Computed values

Crystal  Symmetry  System  Functional  Result
Mg2Ga2Se4S  P-3m1  at 300 K  r2SCAN+rVV10  lattice thermal conductivity κ_L 4.6 W m-1 K-1; lattice thermal conductivity κ_l in the absence of isotopic disorder 4.7 W m-1 K-1; lattice thermal conductivity of a polycrystal with 100 nm grains 3.1 W m-1 K-1; lattice component of thermal diffusivity 2.7 mm²/s; C_V 1.71 MJ/(m³ K); anharmonic linewidth/frequency (heat-capacity-weighted, %) 2.6
Mn4O9Ta2  P-3c1  calculated at 600 K  r2SCAN+U  lattice thermal conductivity κ_L 2.3 W m-1 K-1; lattice thermal conductivity κ_l in the absence of isotopic disorder 2.3 W m-1 K-1; lattice thermal conductivity of a polycrystal with 100 nm grains 2.0 W m-1 K-1; lattice component of thermal diffusivity 0.69 mm²/s; C_V 3.30 MJ/(m³ K); anharmonic linewidth/frequency (heat-capacity-weighted, %) 6.9
zinc diselenite (ZnSe2O5)  Pbcn  calculated at 600 K  r2SCAN  κ_ph ∥ a 1.4 W m-1 K-1; phonon thermal conductivity along b 1.2 W m-1 K-1; κ_ph ∥ c 1.3 W m-1 K-1
AuBaPSr  F-43m  calculated at 300 K  r2SCAN+rVV10  lattice thermal conductivity κ_L 1.2 W m-1 K-1; lattice thermal conductivity κ_l in the absence of isotopic disorder 1.2 W m-1 K-1; lattice thermal conductivity of a polycrystal with 100 nm grains 0.96 W m-1 K-1; lattice component of thermal diffusivity 0.80 mm²/s; C_V 1.44 MJ/(m³ K); anharmonic linewidth/frequency (heat-capacity-weighted, %) 3.9
CdGe2MgP4  I-4  calculated at 300 K  r2SCAN  lattice thermal conductivity κ_L 14 W m-1 K-1; lattice thermal conductivity κ_l in the absence of isotopic disorder 14 W m-1 K-1; lattice thermal conductivity of a polycrystal with 100 nm grains 5.0 W m-1 K-1; lattice component of thermal diffusivity 8.3 mm²/s; C_V 1.64 MJ/(m³ K); anharmonic linewidth/frequency (heat-capacity-weighted, %) 0.73
P4S13V2  P-1  calculated at 300 K  r2SCAN+rVV10  lattice thermal conductivity κ_L 1.6 W m-1 K-1; lattice thermal conductivity κ_l in the absence of isotopic disorder 1.6 W m-1 K-1; lattice thermal conductivity of a polycrystal with 100 nm grains 1.1 W m-1 K-1; lattice component of thermal diffusivity 1.1 mm²/s; C_V 1.49 MJ/(m³ K); anharmonic linewidth/frequency (heat-capacity-weighted, %) 1.5
KNiO9P3  R3  calculated at 300 K  r2SCAN+U  lattice thermal conductivity κ_L 3.2 W m-1 K-1; lattice thermal conductivity κ_l in the absence of isotopic disorder 3.2 W m-1 K-1; lattice thermal conductivity of a polycrystal with 100 nm grains 2.5 W m-1 K-1; lattice component of thermal diffusivity 1.7 mm²/s; C_V 1.83 MJ/(m³ K); anharmonic linewidth/frequency (heat-capacity-weighted, %) 1.8
GeMn2S4  Pnma  calculated at 300 K  r2SCAN  κ_ph ∥ a 1.6 W m-1 K-1; phonon thermal conductivity along b 2.4 W m-1 K-1; κ_ph ∥ c 3.1 W m-1 K-1
BiCrO6Ti  P4_2nm  calculated at 600 K  r2SCAN+U  lattice thermal conductivity κ_L 4.7 W m-1 K-1; lattice thermal conductivity κ_l in the absence of isotopic disorder 4.7 W m-1 K-1; lattice thermal conductivity of a polycrystal with 100 nm grains 3.5 W m-1 K-1; lattice component of thermal diffusivity 1.4 mm²/s; C_V 3.37 MJ/(m³ K); anharmonic linewidth/frequency (heat-capacity-weighted, %) 3.8
Ga4O8Ti  C2/m  calculated at 600 K  r2SCAN  κ_ph ∥ a 2.6 W m-1 K-1; phonon thermal conductivity along b 8.1 W m-1 K-1; κ_ph ∥ c 3.4 W m-1 K-1
thorium nitride fluoride (ThNF)  R-3m  calculated at 300 K  r2SCAN  κ_ph ∥ a 10 W m-1 K-1; phonon thermal conductivity along b 10 W m-1 K-1; κ_ph ∥ c 4.7 W m-1 K-1
Hf2SSe3  P-3m1  calculated at 300 K  r2SCAN+rVV10  lattice thermal conductivity κ_L 7.8 W m-1 K-1; lattice thermal conductivity κ_l in the absence of isotopic disorder 7.8 W m-1 K-1; lattice thermal conductivity of a polycrystal with 100 nm grains 3.9 W m-1 K-1; lattice component of thermal diffusivity 4.9 mm²/s; C_V 1.59 MJ/(m³ K); anharmonic linewidth/frequency (heat-capacity-weighted, %) 2.9